Calculated properties

crystal, system, method, remark, core-level Ru 3d5/2 binding-energy shift (relative to the substrate's own line) [eV]
clean RuAl(110) surface, "surface Ru atom (bonded to 6 Al and 4 Ru, and to 2 C of the adsorbate; 0.1 Å above the adsorbate-free surface's top heavy atom) beside intact adsorbed acetylacetone (enol), coverage 1.00 per nm²", RPBE ΔSCF on r2SCAN+rVV10 geometries, "its lab check passed, but had no case like this", 0.21